First-principles data

We ran HSE06 on the Nb–C complex (Nb_Hf–C_O) in monoclinic hafnium(IV) oxide (remark: C_O–Nb_Hf(+7) may not be converged; shallow levels aren't counted) and found that its most positive stable charge state is 7 e.